Computed values

Task: estimate the HSEsol result for the calcium yttrium zinc germanide CaYZn2Ge2 (P-3m1, trigonal) (remark: without LO-TO splitting).
Answer: top zone-centre optical mode 258 1/cm

Task: estimate the evGW0@r²SCAN result for Cs2F5OP (I4mm, tetragonal).
Answer: calculated minimum vertical band gap 8.373 eV

Q: What does SG4 give for the gold indium tin antimonide Au2In2SnSb (R3m, rhombohedral)?
A: The cell volume per atom is 24.1 Å3/atom.

Task: estimate the MS2 result for the cadmium scandium zirconium oxide CdSc2ZrO (P4/mmm, tetragonal) (same cell size and shape as MgSc2ZrO).
Answer: calculated bandgap 0.00 eV

Q: What does HSE06 hybrid DFT give for SrCaZn2Si2 (P-3m1)?
A: The N(E) within ~0.2 eV of EF is 0.137 states/eV per atom.

Task: estimate the r2SCAN meta-GGA result for MgTi4AlC2 (P-6m2) (on the lattice of MgV4AlC2).
Answer: calculated bandgap 0.00 eV

Q: What does DFT (PBEsol) give for the sodium rubidium rhodium chloride Na2RbRhCl6 (R3, rhombohedral)?
A: The incompressibility is 14 GPa.

Q: What does r2SCAN meta-GGA give for Cs2SrHgCl6 (Fm-3m)?
A: The formation energy per atom is -1.99 eV atom⁻¹.

Task: estimate the r2SCAN meta-GGA result for Nb5VMo2 intermetallic (C2, monoclinic) (under uniaxial strain of -4.5% in the [100] direction) (remark: without LO-TO splitting).
Answer: top zone-centre optical mode 258 1/cm

Q: What does PET-OMat-S+D3(BJ) (machine-learned potential) give for the scandium yttrium aluminum nitride Sc2YAl2N5 (R3m, rhombohedral) (biaxial ε∥ = +1.5%, (0001) plane)?
A: The minimum optical phonon frequency ω_min at the Γ point (imaginary modes negative) is 110.9 1/cm.

Q: What does DFT (PBEsol) give for Cs5F2H3 (C2/m, monoclinic)?
A: The elastic-constant Debye temperature TD is 158.0 K.

Q: What does HSE06+BSE give for the calcium lead bromide Ca2PbBr6 (C2/m, monoclinic)?
A: The Eb (lowest direct exciton) is 0.640 eV, the first bright exciton energy EX is 3.724 eV and the index of refraction at 589 nm (excitons included) is 2.175.